Computed values

[DD-PBE0] 8H-SiC [P6_3mc], (11-20) biaxial strain, ε = -0.8%: calculated minimum direct band gap = 3.816 eV [measured: unstrained SiC (cubic, F-43m): smallest direct gap = 6.0 eV (300 K)]